Si-CH3-capped amorphous SiO2 with 4.1 groups per nm², one impact of a neutral 25 eV Xe atom, incident along the normal, aimed at a point 0.1 Å from the highest Si atom, on a line that passes 1.28 Å from H 1.7 Å above the top and 1.40 Å from C 0.8 Å above the top, slab at 0 K, at the moment of the greatest force on the projectile; r²SCAN+rVV10 on r²SCAN geometries (remark: not checked against measurements; one trajectory, not a mean; a learned potential made the glass); PE vs. resting slab + distant projectile 10.12 eV
Ti (space group P63/mmc), Ga on Ti's site at the I2 stacking fault on (0001); r²SCAN (remark: not checked against measurements; this method probably overstates the magnetism); segregation energy at the site closest to the fault plane (negative = bound) -0.264 eV
TaN (space group P-62m), Al diffusing by the vacancy mechanism, on the Ta sublattice, in a pair with one Ta vacancy; PBEsol on r²SCAN geometries (remark: not checked against measurements; may not be converged with the cell's size); solute–vacancy binding energy (positive = attractive) -0.36 eV
otherwise H-covered Al0.5Ga0.5N(0001), reaction CH3* + H* → CH4(g) (recombinative desorption) at two neighbouring top atoms (Ga-CH3 and Ga-H), H on three of every four top atoms, 1.02 nm² cell; transition-state theory on r²SCAN+rVV10 (remark: this method missed its lab check on barriers; one random arrangement of the alloy); log₁₀(k/s⁻¹) for barrier crossing at 700 °C 0.8; log₁₀(k/s⁻¹) for barrier crossing at 900 °C 2.9; log₁₀(k/s⁻¹) for barrier crossing at 1100 °C 4.4
cubic BAs (space group F-43m), Co_i center, q = +1, spin state 2S = 2; r²SCAN; direction-independent on-site spring constant k of cobalt 9.0 eV/Å²
uncovered (111) face of rhodium, surface Rh atom (bonded to 9 Rh, and to C of the adsorbate; level with the adsorbate-free surface's top heavy atom; one of 3 alike) beside the adsorbed product of the step Pt(MeCp)Me3 → Pt(MeCp)Me2* + Me*, adsorption density 1.01 nm⁻²; r²SCAN+rVV10 (remark: the product may have lower forms); minimum Rh–Rh bond length 2.65 Å; largest bond length d(Rh–Rh) 2.72 Å; interatomic distance of the Rh-C bond (substrate to adsorbate) 2.26 Å
a-InGaZnO4 with 6.9 surface OH sites per nm², band of the torsion of OH bonded to Ga (one mode per cell) at the reacting site before the step O-H* + MoO2Cl2 → O-MoO2Cl* + HCl, 1.2 nm² surface cell; r²SCAN+rVV10 (remark: not checked against measurements; one small patch, and a learned potential made the glass); IR intensity per cell with the field normal to the surface 17 km/mol
HBr adsorbed on fluorinated α-Al2O3(0001), with 5.1 terminal F and 5.1 bridging F per nm², coverage 0.73 per nm², intact; r²SCAN+rVV10 (remark: not checked against measurements); E_ads (negative for stable adsorption) -0.40 eV
an O vacancy with added S near the interface of orthorhombic Hf0.5Zr0.5O2(100) on amorphous SiO2, 0.3 Å into the orthorhombic Hf0.5Zr0.5O2 from interface 1; HISS (remark: one site in one model; a metastable level in HSE06; the defect moves or rebonds away from this site; includes a wider rearrangement of the stack; its depth differs with its charge; the same calculation in HSE06 missed its lab check); Fermi energy, from the orthorhombic Hf0.5Zr0.5O2 VBM, at which charge states +4 and +3 are equally stable 4.06 eV
4H-SiC(0001), with one OH on each top Si atom, ordered monolayer of the silanetriol C12H25F3O3Si (O-H* + R-Si(OH)3 → O-Si(OH)2R* + H2O, R = 12,12,12-trifluorododecyl), 3.49 molecules per nm², 2 per cell; r²SCAN+rVV10 on rev-vdW-DF2 geometries (remark: not checked against measurements; on the hexagonally stacked one of this polytype's two terraces; the silanes aren't cross-linked); grafting energy per molecule from the vapour onto the ungrafted surface (favourable when negative) -1.42 eV
AlH2(EtCp) adsorbed on Al/Ru-terminated RuAl(110); detailed balance with unit sticking on optB88-vdW//rev-vdW-DF2 (remark: the same calculation in rev-vdW-DF2 missed its lab check on binding energies; an adsorbate's ring lies on the surface, and has nearly left its metal); log10 k_des (s⁻¹) at 200 °C -24.9; log10 k_des (s⁻¹) at 300 °C -17.1; log10 k_des (s⁻¹) at 400 °C -11.7
HfZrO4 (space group Pc), La on Zr's site next to W on Hf's site, polar orthorhombic phase, Hf and Zr in alternate (001) planes, charge 0, spin 1/2, about C1 symmetry, nucleus: La with 8 O at 2.29 to 2.89 Å, part of the defect, 3.74 Å from the atom with the most spin; r²SCAN on HSE06 geometries; N↑ − N↓ in the atom's Voronoi cell 0.001 electrons
amorphous mixed oxide of indium, gallium and zinc in the atomic proportions 1:2:1, O atom (bonded to 1 In, 2 Ga and 1 Zn at 1.94 to 2.10 Å) (the higher in coupling of 2 such), defect-free quenched configuration #8; r²SCAN (remark: such values missed their lab check; a learned potential made the glass; the sign means little, as η is near 1); C_Q(¹⁷O) -2.07 MHz; quadrupole asymmetry parameter η 0.99
interstitially incorporated Co in amorphous MgSiO3, charge +2, Fermi level at the gap centre, ⟨lowest-energy site⟩ averaged over the simulation cells; DD-PBE0 on r²SCAN geometries (remark: not checked against measurements; a learned potential made the glass; the glass settled further in some cells); incorporation energy relative to an isolated Co atom -3.67 eV
aminated monoclinic HfO2(001) (bridging NH2: 3.8 nm⁻², bridging OH: 3.8 nm⁻²), C atom (bonded to H and 2 O) of intact adsorbed HCOOH, adsorption density 0.95 nm⁻²; r²SCAN ΔSCF on r²SCAN+rVV10 geometries (remark: not checked against measurements; the surface is metastable, as it has a lower form; at best metastable, as a reacted form is lower); ΔEB^IS(C 1s) with respect to C bound to H and 2 O in gaseous HCOOH 0.54 eV
amorphous In-Ga-Zn oxide (In:Ga:Zn = 2:1:3), nearest metal to an H on metal at interstitial H (charge -1); LAK ΔSCF on r²SCAN geometries (remark: not checked against measurements; a learned potential made the glass; some sites aren't minima in HSE06; some sites include a lasting rearrangement of the glass; most sites probably have a lower form); Zn 2p ΔBE spread (1σ over the 17 selected sites that are Zn) 0.34 eV